*SiH2F2 → *SiH2F + *F on Mo3Si(110) (Si-terminated)
functional: r²SCAN+rVV10//rev-vdW-DF2
remark: the same calculation in rev-vdW-DF2 missed its lab check
ETS − EIS, with the adsorbed reactant as initial state: 0.73 eV
transition-state level on the energy profile, with the gas-phase reactant as zero: -0.92 eV

β-Si3N4(0001) with 6.0 OH/nm² and 6.0 NH/nm², reaction O-H* + Ru(EtCp)(dmpd) → O-Ru(EtCp)* + Hdmpd (Ru(EtCp)(dmpd) = (2,4-dimethylpentadienyl)(ethylcyclopentadienyl)ruthenium), 1.50 nm² cell
functional: rev-vdW-DF2//r²SCAN+rVV10
remark: not checked against measurements; the slab has a lower form
reaction energy with the products still adsorbed, referenced to the separated reactants: -0.26 eV
ΔE, separated reactants → separated products: 1.22 eV
byproduct desorption energy, E_des: 1.48 eV

amorphous In-Ga-Zn oxide (In:Ga:Zn = 2:2:1), O atom (bonded to 1 In and 2 Ga at 1.84 to 2.34 Å), defect-free, quenched sample 1
functional: LAK on r²SCAN geometries
remark: such values missed their lab check; a learned potential made the glass
¹⁷O quadrupole coupling constant (C_Q): 4.22 MHz

wurtzite GaN (space group P63mc), Cr on Ga's site, charge +1, spin 1, about C3v symmetry, nucleus: Cr with 4 N at 1.87 to 1.88 Å, part of the defect and with the most spin
functional: DFT-HSE06
remark: transition-metal guests' couplings missed their lab check; the orbital term is left out, and may be large
⁵³Cr isotropic hyperfine parameter a: 18.6 MHz
chromium-53 anisotropic hyperfine coupling T (A∥ = a_iso + 2T): -1.06 MHz

bare platinum(111), reaction MoCl5 → MoCl4* + Cl* at a full inhibitor layer of (dimethylamino)trimethylsilane (bound by SiMe3(NMe2) → SiC5H14N* + ½ H2; 1.8 per nm²), 1.67 nm² cell
functional: rev-vdW-DF2//r²SCAN+rVV10
remark: not checked against measurements; its electronic state is in doubt; the inhibitors move aside, over an unknown barrier
reaction energy with the products still adsorbed, referenced to the separated reactants: -1.59 eV

gas-phase DEA reaction CF2ClI + e⁻ → CFClI⁻ + F
functional: PBE0-D3(BJ)//ωB97X-D3(BJ)
remark: not checked against measurements
reaction threshold energy from thermochemistry at 0 K: 2.51 eV

clean Cu(111) vs. methylated amorphous SiO2 as a proxy for SiOCH, with Si-CH3 and OH densities of 2.8 and 1.4 nm⁻², initial uptake of bis(ethylcyclopentadienyl)ruthenium after the inhibitor hexafluoroacetylacetone (enol) (100 Pa; a layer with a one-molecule gap in each cell wherever it stays), precursor at 10 Pa
functional: transition-state theory on r²SCAN+rVV10 (no better than guessing on published processes)
remark: this method missed its lab check on sticking probabilities; first steps on ideal surfaces, not a film's selectivity; one patch of a glass that a learned potential made; the slab may have a lower form; this approach missed its lab check on selectivity; uptake on Cu(111) may be too high; uptake on SiOCH may be too high
log10 of the ratio of the uptake rate on Cu(111) to that on SiOCH at 250 °C: 12.6
log10 of the ratio of the uptake rate on Cu(111) to that on SiOCH at 350 °C: 9.9

the reaction TiI4* → TiI3* + I* on N/Ti-terminated TiN(100)
functional: rev-vdW-DF2
remark: this method missed its lab check; an adsorbed state has a lower form, perhaps behind a barrier; DFT didn't follow the whole path
ETS − EIS, with the adsorbed reactant as initial state: 0.03 eV

CoSi2 (space group Fm-3m), Ag on Si's site, rich limits set by the pure elements or spontaneous vacancies, ignoring other compounds
functional: RPBE on r²SCAN geometries
remark: not checked against measurements
Ag impurity formation energy in the Co-rich limit, referenced to bulk Ag: 1.88 eV
Ag impurity formation energy in the Si-rich limit, referenced to bulk Ag: 2.50 eV

clean (111) surface of copper, P atom (bonded to 3 H, and to Cu of the surface) of intact adsorbed PH3, coverage 1.14 per nm²
functional: PBEsol ΔSCF on r²SCAN+rVV10 geometries
remark: not checked against measurements
XPS chemical shift of P 2p3/2 vs. P bonded to 3 H in PH3(g) (adsorbate-free surface work function added): -1.21 eV

the reaction BC* → B* + C* on Al/Ni-terminated NiAl(110)
functional: RPBE//rev-vdW-DF2
remark: not checked against measurements
reaction energy E_rxn, non-interacting separate adsorbates: 0.11 eV

cleavage of the Si–O bond by aqueous HF2⁻ in the Si(OSiH3)2(OH)-OH cluster model of SiO2, 3 further explicit waters, etchant at 1 mol/L, associative path
functional: ωB97M-V/SMD//B3LYP-D4
remark: this method missed its lab check
gas-phase ΔEel part of the activation Gibbs energy at 25 °C: -97.3 kJ/mol
continuum solvation term of the activation Gibbs energy ΔG‡ at 25 °C: 70.9 kJ/mol
ΔZPE term of the free-energy barrier ΔG‡ at 25 °C: 14.9 kJ/mol
thermal enthalpy term in the activation free energy at 25 °C: -3.4 kJ/mol
entropic component of the activation free energy (−TΔS, 25 °C): 64.1 kJ/mol